Simulation summary

HSE06 predicts that the O interstitial at SiO₂/polar Al₀.₂₅Ga₀.₇₅N interfaces (0.4 Å into the amorphous SiO2 from interface 2, the N face, (000-1), of Al0.25Ga0.75N against SiO2, bonded to 1 N + 1 Si at charge +1, bonded to 1 Al + 1 Ga + 1 Si at charge -2) (remark: one site in one model; includes a wider rearrangement of the stack; this method missed its lab check) has a transition level above valence band of Al0.25Ga0.75N (+1/0) of 0.79 eV, a transition level below conduction band of Al0.25Ga0.75N (+1/0) of 2.93 eV, a transition level above valence band of amorphous SiO2 (+1/0) of 1.65 eV and a transition level below conduction band of amorphous SiO2 (+1/0) of 5.82 eV.
HSE06 predicts that Sb substituting for the Si of a Si dangling bond with three N back-bonds near the interface of Si₃N₄ on the polar faces of Al₀.₂₅Ga₀.₇₅N (N-face (0001̄) Al₀.₂₅Ga₀.₇₅N/a-Si₃N₄ interface 2, 5.1 Å into the Si₃N₄) (remark: one site in one model; a metastable level; involves a charge at which the stack's own anions bond to each other; this method missed its lab check) has a transition level above valence band of Al0.25Ga0.75N (+2/+1) of 1.44 eV.